ωB97M-V/SMD//B3LYP-D4 run on HF + GeH(GeH3)(SiH3)2 reaction yielding GeHF(SiH3)2 + GeH4 in water, undissociated species, c = 1 mol/L, pure H2O as implicit solvent only (remark: checked against only a few measurements; the continuum hydrates HF too weakly) finished: reaction free energy at 25 °C = -11.8 kJ mol⁻¹, ΔrE (electronic) = 0.2 kJ mol⁻¹
rev-vdW-DF2 run on Cu_5 on clean InP(110), without surface reaction (remark: the same calculation in r2SCAN+rVV10 missed its lab check; may include a change of the surface itself; an atom lies within the surface; rests on an intact structure that is metastable against reacting with the surface) finished: energy of the heaped or upright form less the flat-lying form = -0.26 eV